DFT results

MgAl in Pmma, No. 51 by CHGNet 0.3.0 (machine-learned potential) → average volume per atom 19.4 Å3/atom
In₂As₃Sc₃N₈ in Pm, No. 6 by SevenNet-l3i5 (machine-learned potential) → average volume per atom 15.4 Å3/atom
Ta₂Nb₂As₄SbP₃ in Cm, No. 8 by DFT (PBEsol) → average volume per atom 17.5 Å3/atom
CsNaH₂O₂ in Pm, No. 6 by r2SCAN+D3(BJ) → average volume per atom 17.9 Å3/atom